Calculated properties

isolated Ne⁰–Xe⁰ atom pair, lowest electronic state found, relative to the separate atoms
functional: scalar-relativistic ωB97M-V
remark: the same calculation in r2SCAN missed its lab check on noble gases' repulsion below 80 eV
potential energy of interaction with the atoms 0.5 Å apart: 1051.2 eV
potential energy of interaction with the atoms 0.6 Å apart: 613.6 eV
potential energy of interaction with the atoms 0.7 Å apart: 383.9 eV
potential energy of interaction with the atoms 0.8 Å apart: 241.9 eV
potential energy of interaction with the atoms 0.9 Å apart: 151.3 eV
potential energy of interaction with the atoms 1 Å apart: 95.92 eV

bixbyite In2O3 (Ia-3), F on O's site next to Mg on In's site, in its lowest form at each charge
functional: DD-r²SCAN
remark: not checked against measurements
relaxation volume for q = +1, E_F at the VBM: -1.5 Å^3
V_rel (q = +1, E_F = CBM): 4.2 Å^3

Ga in place of one Cu atom 1.8 Å below the Cu(100) surface
functional: BEEF-vdW on rescaled rev-vdW-DF2 geometries
remark: the same calculation in rev-vdW-DF2 missed its lab check on pure metals
substitution energy of Ga for Cu (Ga referenced to gas-phase GaH₃ minus 3/2 H₂, Cu to solid Cu): -1.61 eV
E_seg (vs. equivalent site 5.4 Å deep, negative when this site is preferred): 0.11 eV

bare Cu(111) versus methylated amorphous SiO₂ (SiOCH model) with 2.8 Si-CH₃ per nm² and 1.4 OH per nm², initial uptake of bis(ethylcyclopentadienyl)ruthenium after the inhibitor methanethiol (100 Pa; a full layer wherever it stays), precursor at 10 Pa
functional: transition-state theory on rev-vdW-DF2//r²SCAN+rVV10 (no better than guessing on published processes)
remark: this method missed its lab check on sticking probabilities; first steps on ideal surfaces, not a film's selectivity; one patch of a glass that a learned potential made; the limits are for a further step that takes 1 s or no time; the slab may have a lower form; this approach missed its lab check on selectivity
lower estimate of log10 of the relative uptake rate, Cu(111) vs. SiOCH, at T = 150 °C: -2.1
upper estimate of log10 of the uptake rate on Cu(111) relative to SiOCH at 150 °C: 0.8

Mg-substituted wurtzite ZnO (16.7% cation-site substitution), stress-free, one quasi-random Zn40Mg8O48 cell, uniform polarization reversal through the layered hexagonal structure
functional: HSE06 on r²SCAN+rVV10 geometries
remark: not checked against measurements
polarization reversal barrier: 99.6 meV per formula unit

surface reaction AlH(CH₃)₂I* + TiI₃* → Ti(CH₃)I₃* + AlH(CH₃)I* on the Al-terminated γ-TiAl(110) surface
functional: optB88-vdW//rev-vdW-DF2
remark: this method puts whole depositions too far uphill; an adsorbate has partly split
reaction energy for separately adsorbed reactants and products: -0.27 eV

CF₂/aminated m-HfO₂(001) (3.8 μ-NH₂ and 3.8 μ-OH per nm²), coverage 0.95 per nm², reacted: CHF2 (with H from the surface, on N)
functional: ωB97M-V//r²SCAN+rVV10
remark: not checked against measurements; the surface is metastable, as it has a lower form; other products may be lower
reactive adsorption energy from the gas (negative if exothermic): -2.69 eV

CH₂CO(ads) on CoSi₂(111) with Si termination
functional: RPBE//rev-vdW-DF2
remark: the same calculation in rev-vdW-DF2 missed its lab check
adsorption energy ΔE_ads (exothermic negative): -0.92 eV
formation energy E_f with respect to gaseous CH₄, H₂O and H₂: 3.03 eV

the gas-phase dissociation HMe-amd⁺ → CH3NHCNCH3 + CH3⁺, parent molecule: N,N'-dimethylacetamidine
functional: ωB97M-V//ωB97X-D3(BJ)
remark: not checked against measurements
dissociation energy at 0 K: 5.72 eV

isolated Mg⁰–Pd⁰ atom pair, lowest electronic state found, the interaction energy over the bare nuclei's repulsion
functional: scalar-relativistic r²SCAN
remark: not checked against measurements
screening function φ(1.8 Å): 7.8e-05
screening function φ(2 Å): -0.000309
screening function φ(2.2 Å): -0.000483

amorphous InGaZnO4 (cooled at 3 K/ps), In atom (bonded to 5 O and 1 H; to 5 O without the defect; 2.44 Å from the defect) at an O vacancy holding one H (charge -1; as H on metal; the missing O was bonded to 1 In, 1 Ga and 2 Zn; nearest metals Ga at 1.7 Å, Zn at 1.9 Å, In at 2.4 Å, Zn at 2.5 Å and Ga at 3.5 Å)
functional: r²SCAN
remark: not checked against measurements; a learned potential made the glass; it may ionize in a larger cell; metals trap two of the electrons, and in HSE06 such forms are almost never as stable as charge +1; without the cell's charged background, about 0.2 eV higher per unit of positive charge; with the core hole its sign may differ
initial-state In 1s binding energy relative to the average for indium in the defect-free film: 0.49 eV
In 1s binding energy shift in the initial-state approximation, relative to the same atom without the defect: -0.02 eV

intermetallic RuAl (Pm3̄m), surface step running in the [011] direction on the (100) facet with aluminum termination, unreconstructed, one layer high, from the vicinal (3 -1 1) surface with terraces 6.3 Å wide, lowest-energy edge termination in PBEsol at midway chemical potentials, whose least coordinated atom is Al with 6 neighbours, stoichiometric
functional: r²SCAN+rVV10 on rescaled PBEsol geometries
remark: such dipoles came out smaller than the few measured ones
electric dipole moment of one repeat length of step (positive for work function change ΔΦ < 0): -0.746 D